[r2SCAN+rVV10] spinel MnO2, neutral F in an interstitial position, oxygen-rich, 24 atoms/cell (remark: not the ground state): ΔEf = 1.87 eV
[optB88-vdW] AlCuNb in I4mm, neutral H in an interstitial position, 27-atom supercell, elemental reference states (remark: doubtful: it includes the strain energy of another functional's geometry): ΔEf = 0.21 eV
[PBEsol] ZnCd5MgTe7 in R3m, neutral vacant Te site (site 6 of 7), 42-atom supercell, elemental reference states: ΔEf = 2.46 eV
[SevenNet-0 (machine-learned potential)] AgAuPt2Sc4 in R-3m, neutral Pt-on-Au antisite, 32-atom supercell, elemental reference states: ΔEf = -0.84 eV
[r2SCAN] RuSc2MgC in P4/mmm, neutral vacant Sc site, 30-atom supercell, elemental reference states: ΔEf = 3.03 eV
[r2SCAN] AlCu2Ti in P63/mmc, neutral Ti-on-Al antisite, 32-atom supercell, elemental reference states: ΔEf = 1.65 eV
[rev-vdW-DF2] V5Al2C3 in R-3m, neutral V vacancy (site 3 of 3), 40-atom cell, from the pure elements (remark: doubtful: it includes the strain energy of another functional's geometry): ΔEf = 3.29 eV
[MACE-MPA-0 (machine-learned potential)] InZn3Pt4Sr2 in P-4m2, neutral In-on-Sr antisite, 30-atom supercell, elemental reference states: ΔEf = 2.12 eV
[PBEsol] ScInGa2N4 in C2/m, neutral Ga-on-Sc antisite, 32-atom cell, from the pure elements: ΔEf = 3.74 eV
[HSE06] Sc4O5 in I4/m, neutral H interstitial, 36-atom cell, Sc-rich (remark: doubtful: it includes the strain energy of another functional's geometry): ΔEf = 0.76 eV
[PBEsol+D3(BJ)] ordered Cs0.5Li0.5I in P4/nmm, neutral I self-interstitial, 64-atom supercell, elemental reference states (remark: doubtful: it includes the strain energy of another functional's geometry): ΔEf = 0.25 eV
[MACE-MPA-0 (machine-learned potential)] Mo3Co2PtAl2 in Pm, neutral Al-on-Pt antisite, 32-atom cell, from the pure elements: ΔEf = 1.02 eV
[rev-vdW-DF2] Sn3RhIr2Mg3 in P-62m, neutral vacant Ir site, 27-atom supercell, elemental reference states (remark: doubtful: it includes the strain energy of another functional's geometry): ΔEf = 0.99 eV
[r2SCAN] CoRuSc6 in I4/mmm, neutral vacant Co site, 32-atom supercell, elemental reference states (remark: doubtful: it includes the strain energy of another functional's geometry): ΔEf = 1.29 eV
[HSE06] Pt4Y3Ge4 in C2/m, neutral Y self-interstitial, 33-atom supercell, elemental reference states (remark: doubtful: it includes the strain energy of another functional's geometry): ΔEf = 2.55 eV
[MS0] Al5NiRu5Nb in I-4m2, neutral vacant Al site (site 2 of 3), 24-atom supercell, elemental reference states (remark: doubtful: it includes the strain energy of another functional's geometry): ΔEf = 4.50 eV